Computed values

1. a bilayer of H-MoSeTe (Se-Mo-Te from the bottom) on H-MoSeTe (Te-Mo-Se from the bottom) midway between AbA BaB and AbA CbC stacking, sites lettered from the bottom, anions in capitals: rev-vdW-DF2 (remark: not checked against measurements; sensitive to the choice of valence shells) stacking energy relative to AbA BaB 20.91 meV per unit cell, interlayer gap Δz between the interfacial atomic planes 3.219 Å
2. β-Si3N4(0001) covered with NH2 (6.0 nm⁻²) and NH (6.0 nm⁻²), band of the symmetric Ru-C stretch of CH bonded to two C and Ru (mixed with the skeletal bend at Ru bonded to five C and N; one mode per cell) at the reacting site after the step N-H* + Ru(EtCp)(dmpd) → N-Ru(EtCp)* + Hdmpd (dmpd = 2,4-dimethylpentadienyl), 1.5 nm² cell: r²SCAN+rVV10 (remark: such values missed their lab check in r2SCAN+rVV10; the product may have lower forms; less sure, as it couples to atoms that were held) vibrational frequency in the harmonic approximation 417 1/cm, harmonic freq. (deuterated, H → D) 384 1/cm